| Formula | Symmetry | System | Functional | Result |
|---|---|---|---|---|
| CaMgBi | I4/mmm, No. 139 | - | PET-OMat-S (machine-learned potential) | shear modulus (Hill average) 21.77 GPa; Young's modulus (Hill average) 54.35 GPa; elastic constant C11 63.17 GPa; elastic constant C12 33.30 GPa; elastic constant C13 14.26 GPa; elastic constant C33 74.29 GPa |
| Zr2TiMo3N6 | P312, No. 149 | neutral Vac_Zr (site 1 of 2), 36-atom supercell, referenced to the pure elements | r²SCAN+D3(BJ) | defect formation energy 3.2 eV |